Calculated properties

Q: What does DFT (PBEsol) give for NbSiC₂ (space group P3m1)?
A: The formation energy from the elements is 0.14 eV per atom.

Task: estimate the rSCAN result for CdSe (space group P6₃/mmc).
Answer: formation energy from the elements -0.61 eV per atom
When CdSe (hexagonal, P63mc) is measured, the formation enthalpy is -0.705 eV/atom.

Task: estimate the DFT (PBE) result for TaMo₂B₆ (space group R3̄m).
Answer: formation energy from the elements -0.42 eV per atom

Task: estimate the revTPSS result for AgBiTe₂ (space group R3̄m) (remark: doubtful: it includes the strain energy of another functional's geometry).
Answer: formation energy from the elements -0.13 eV per atom

Task: estimate the SevenNet-0 (machine-learned potential) result for NbTiCN (space group P3m1).
Answer: formation energy from the elements -0.82 eV per atom

Task: estimate the PET-MAD-S 1.6 (machine-learned potential) result for Ti2HfC3 (space group I4/mmm).
Answer: formation energy from the elements -1.04 eV per atom

Task: estimate the r2SCAN meta-GGA result for Ti₂NbTaN₄ (space group Cmmm).
Answer: formation energy from the elements -1.52 eV per atom

Q: What does r2SCAN meta-GGA give for BeSTe4 (space group I-4)?
A: The formation energy from the elements is 0.11 eV per atom.

Task: estimate the DFT (PBEsol) result for Sc₂BAlN₄ (space group R3m).
Answer: formation energy from the elements -1.02 eV per atom

Task: estimate the r2SCAN meta-GGA result for Al₃NP₂ (space group P3m1).
Answer: formation energy from the elements -0.73 eV per atom

Q: What does r2SCAN meta-GGA give for Cs₂SnBr₂Cl₄ (space group I4/mmm)?
A: The formation energy from the elements is -1.71 eV per atom.

Task: estimate the DFT (PBEsol) result for AuAgIn (space group F4̄3m).
Answer: formation energy from the elements -0.06 eV per atom

Task: estimate the DFT (PBEsol) result for Al₂NP (space group R3̄m).
Answer: formation energy from the elements -0.51 eV per atom

Q: What does DFT-LDA give for Mg₄TlAg₃ (space group Im3̄m)?
A: The formation energy from the elements is -0.20 eV per atom.

Q: What does DFT (PBEsol) give for BaO (space group P6₃/mmc) (remark: doubtful)?
A: The formation energy from the elements is -2.61 eV per atom.
Experiment gives BaO (cubic, Fm-3m) a formation enthalpy of -548.1 kJ/mol, or -2.84 eV/atom (298 K).

Task: estimate the MS2 result for MgZn2Se3 (space group I-4m2) (remark: doubtful: it includes the strain energy of another functional's geometry).
Answer: formation energy from the elements -0.88 eV per atom

Task: estimate the r2SCAN meta-GGA result for NbMoN₂ (space group Imm2).
Answer: formation energy from the elements -0.90 eV per atom

Task: estimate the r2SCAN meta-GGA result for RhPtCu2 (space group P4/mmm).
Answer: formation energy from the elements 0.01 eV per atom

Task: estimate the DFT-LDA result for MgZnSe2 (space group P3m1).
Answer: formation energy from the elements -0.93 eV per atom

Q: What does r²SCAN+SOC give for IrCuGa₂ (space group P4/mmm)?
A: The formation energy from the elements is -0.19 eV per atom.

Q: What does LAK give for CrMo₃ (space group Fm3̄m)?
A: The formation energy from the elements is 0.21 eV per atom.

Task: estimate the DFT (PBEsol) result for ilmenite-type MgSnO3 (space group R-3).
Answer: formation energy from the elements -2.20 eV per atom

Q: What does PBEsol+D3(BJ) give for In₂SeS (space group R3m)?
A: The formation energy from the elements is -0.52 eV per atom.

Q: What does PET-OMAD-S (machine-learned potential) give for BaAlGe (space group P6̄m2)?
A: The formation energy from the elements is -0.49 eV per atom.